Computed values

Within LAK on r2SCAN geometries, 3C-SiC (F-43m) with Se on 1.56% of the C sites (7.6×10²⁰ cm⁻³) (periodic array of neutral dopants, at the undoped r2SCAN lattice, no spin-orbit coupling) (remark: not checked against measurements) is found to have a Fermi level above the conduction band edge (undoped host with as many electrons in rigid bands) of 0.627 eV and a density of states at the Fermi level (undoped host with as many electrons in rigid bands) of 4e+21 per eV per cm³. An O atom (bonded to 3 Si at 1.69 to 1.78 Å; 4.2 Å from the defect's centre; 6.3 Å into the amorphous SiO2 from the other interface) at an O vacancy (charge +2; 3.0 Å into the amorphous SiO2 from the interface) in a stack of orthorhombic Hf0.5Zr0.5O2(100) on amorphous SiO2 was studied in HSE06 ΔSCF (remark: atoms' shifts narrowly missed their lab check; one small model of the interface; the alloy is an ordered stand-in), where its core-level O 1s binding-energy shift (relative to the same atom without the defect) equals 3.34 eV. a single Sb atom adsorbed on clean WC(0001) with W as the outermost layer was studied in r2SCAN+rVV10, where its distance to the nearest W atom (at the easiest hop's saddle) equals 2.61 Å, its height above the clean surface's outermost atom (at the easiest hop's saddle) equals 2.25 Å, its Bader charge (at the easiest hop's saddle) equals -0.34 e and its magnitude of its Hirshfeld spin moment (at the easiest hop's saddle) equals 0.00 μB. The reaction OH(surface) + 1/2 Br2(g) → Br(surface) + 1/2 O2(g) + 1/2 H2(g) on rearranged form of hydroxylated tetragonal SrTiO3(001), SrO-ended, with OH that bridge two Sr and lattice OH, after replacing 3.3 OH per nm² by Br (1.21 nm² cell) was studied in r2SCAN+rVV10 (remark: not checked against measurements), where its mean reaction energy (from zero up to this coverage) equals 0.89 eV.